We ran hybrid DFT (HSE06) on K$_{2}$PdF$_{3}$Cl (space group Amm2) and found that its calculated lowest direct bandgap is 3.514 eV and its median energy of optical excitations is 12.03 eV.